First-principles data

We ran RPBE//rev-vdW-DF2 on CH3CH(CH3)OH(ads) → CH3CH(CH3)O(ads) + H(ads) on Ru(0001) at a PhEt precoverage of 1.3 nm⁻² (1.59 nm² cell, PhEt: ethylbenzene) (remark: any barrier to entering the layer is left out) and found that its energy of the transition state relative to the gas-phase reactant is 0.90 eV. We ran rev-vdW-DF2 on the surface reaction HCOOH* → HCO* + OH* on Mo(110) precovered with 2.3 (Cp)/nm² (surface cell area 1.75 nm²) (remark: this method missed its lab check on clean surfaces' barriers; any barrier to entering the layer is left out) and found that its energy of the transition state relative to the gas-phase reactant is -1.48 eV.